Simulation summary

Calculations on a neutral In vacancy (site 1 of 3) in In5GaSb6 [P2] (24-atom cell, from the pure elements) with DFT (r2SCAN) yield a formation energy of 2.78 eV.